DFT results

When the gas-phase dissociation Ni(NH2)⁺ → Ni⁺ + NH2 is calculated with ωB97M-V//ωB97X-D3(BJ) (remark: not checked against measurements; the double hybrid and the other functionals disagree), the energy of dissociation at 0 K is 2.77 eV.
We ran detailed balance with unit sticking on optB88-vdW//rev-vdW-DF2 on W((CH3)3CN)2(N(CH3)2)2 adsorbed on W(110) (remark: the same calculation in rev-vdW-DF2 missed its lab check on binding energies) and found that its log10 of the thermal desorption rate constant k_des in s⁻¹ at 200 °C is -25.8, its log10 of the thermal desorption rate constant k_des in s⁻¹ at 300 °C is -17.2 and its log10 of the thermal desorption rate constant k_des in s⁻¹ at 400 °C is -11.1.
We ran r2SCAN-D4//ωB97X-D3(BJ) on the gas-phase silylation IrCl(CO)3 + SiH4 → Ir(SiH3)(CO)3 + HCl (remark: not checked against measurements) and found that its ΔH_r(T = 298 K) is 32.0 kJ mol⁻¹.
We ran HSE06-D3(BJ) on r2SCAN+rVV10 geometries on a stack of MoSe2, MoSe2 and WSe2 (bottom to top) in AbA CaC BcB stacking (sites lettered from the bottom, anions in capitals, strained to a common lattice) (remark: not checked against measurements) and found that its potential step (top vacuum minus bottom vacuum) is 121.5 mV and its OOP 2D polarization (positive when pointing up) is 1.076 pC/m.
When an O atom (bonded to 2 Si at 1.60 to 1.66 Å with an angle of 150°; 3.7 Å from the defect's centre; 0.9 Å into the amorphous SiO2 from the interface) at a Si dangling bond (backed by three Si, a centre of the Pb family) (charge -1; 0.3 Å into the Si from the interface) in a stack of SiO₂-covered Si(111) is calculated with PBEsol ΔSCF on HSE06 geometries (remark: atoms' shifts narrowly missed their lab check; one small model of the interface), the ΔE_B(O 1s) relative to the same atom in the defect-free system is -0.37 eV, the O 1s initial-state shift referenced to the same atom without the defect is -0.37 eV and the O 1s ΔBE, final-state part (with defect minus without, same atom) is 0.00 eV.
When aniline adsorbed on GaN(0001) with 3/4 ML OH and 1/4 ML H₂O on the top-layer Ga atoms (1.05 nm² cell) is calculated with rev-vdW-DF2//r2SCAN+rVV10 (remark: not checked against measurements; the polar slab has an unscreened field; the slab has a lower form), the molecular E_ads, negative for exothermic adsorption is -0.67 eV.
When the band of the C-H stretch of CH3 bonded to N (the 3rd highest in wavenumber of 3 such; one mode per cell) at the reacting site after the step SiMe3(NMe2) → SiMe3* + NMe2* on bare (1̄11) surface of monoclinic HfO₂ (1.3 nm² cell) is calculated with rev-vdW-DF2 (remark: such values missed their lab check in r2SCAN+rVV10; the product may have lower forms), the ν̃_harm is 2717 cm-1.
We ran r2SCAN on N_O–N_O in monoclinic ZrO₂ [P2₁/c] (charge +4, at a 3-fold site of O, C1 symmetry, local vibrational mode: the only one, mainly a stretch of N-N) (remark: its lab check passed, but had no case like this) and found that its ν_harm is 2264 cm-1 and its harmonic frequency with ¹⁵N substituted for ¹⁴N at both N atoms of the defect is 2188 cm-1.
When an O atom (neighbours Ga at 1.84 Å (which has 4 O), In at 2.06 Å (4 O), In at 2.22 Å (6 O); 2.46 Å from the defect) at an O vacancy (charge +2; the missing O was bonded to 2 In and 1 Ga; nearest metals Ga at 2.1 Å, In at 2.5 Å, In at 2.5 Å, Ga at 2.6 Å and Ga at 3.3 Å) in amorphous InGaZnO₄ is calculated with r2SCAN with half a core hole (remark: such values missed their lab check; a learned potential made the glass), the chemical shift of the O K absorption edge onset vs. the same atom with the defect absent is -0.50 eV and the O K-edge NEXAFS centroid shift referenced to the same atom without the defect is -0.08 eV.
We ran RPBE//rev-vdW-DF2 on the elementary step cyclo[C(CCH)CHCHCHCH]* → cyclo[C(CCH)CCHCHCH]* + H* on the Al/Ir-terminated IrAl(110) surface (remark: not checked against measurements) and found that its energy of reaction with all species adsorbed separately is -0.16 eV.
We ran HSE06 on r2SCAN+rVV10 geometries on polar Pca2₁ Hf₀.₅Zr₀.₅O₂ containing Sc on 6.25% of cation sites together with compensating O-site vacancies on 1.56% of O sites (clamped to the polar phase's (001) plane at -2% biaxial strain, in its own lowest orientation, one quasi-random Hf15Zr15Sc2O63 cell) (remark: not checked against measurements) and found that its ΔE vs. polar Pca21 film is -28.6 meV per formula unit.
When the reaction SiH4(g) → SiH3* + H* (dissociative adsorption) at neighbouring atoms of two dimers in one row (bare Ge and bare Ge) on clean silicon (001) surface with a 2×1 reconstruction (2.36 nm² cell) is calculated with transition-state theory on r2SCAN+rVV10 (remark: this method missed its lab check on barriers; a state with two lone dangling bonds may have a lower, spin-polarized form), the log10 of the reaction rate per free site in s⁻¹ from the gas at 1 Torr and 400 °C is 1.3, the log10 of the reaction rate per free site in s⁻¹ from the gas at 1 Torr and 600 °C is 1.8, the log10 of the reaction rate per free site in s⁻¹ from the gas at 1 Torr and 800 °C is 2.1, the log10 of the reaction rate per free site in s⁻¹ from the gas at 1 Torr and 1000 °C is 2.4, the lg(k/s⁻¹), adsorbed state → TS, at 400 °C is 8.3 and the lg(k/s⁻¹), adsorbed state → TS, at 600 °C is 9.1.
When the reaction MoO2Cl2 → MoOCl2* + O* (dissociative adsorption) on bare Cu(111) facet (0.88 nm² cell) is calculated with rev-vdW-DF2//r2SCAN+rVV10 (remark: not checked against measurements), the E_ads before reaction (negative = bound) is -0.87 eV.
We ran LDA on La,Ta-codoped polar orthorhombic ZrO₂ (Pca2₁) with 6.25% La and 6.25% Ta on the cation sites (stress-free, one quasi-random Zr28La2Ta2O64 cell, uniform polarization reversal through the tetragonal structure) (remark: not checked against measurements; probably an upper bound) and found that its polarization switching barrier is 25.1 meV per formula unit.
We ran PBE0-D3(BJ)/SMD//B3LYP-D4 on acidic Si–O hydrolysis (cluster: Si(OH)F₂-OSiH₃, model for: SiO₂, etchant: aq. H₃O⁺) (3 further explicit waters, etchant at 1 mol/L, associative path) (remark: this method missed its lab check; probably too high, as the hydronium must stay beside the bond) and found that its Gibbs energy of activation at 25 °C taken as the largest increase from the reactants or any preceding minimum is 72.1 kJ mol⁻¹ and its log10 k (Eyring, per bond, k in s⁻¹, 25 °C, 1 M etchant) is 0.2.
When gaseous Li(OAc) (name: (acetato)lithium) is calculated with ωB97X-D3(BJ), the center–ligand internuclear distance R(Li–O) is 1.845 Å and the θ(O–Li–O) is 74 deg.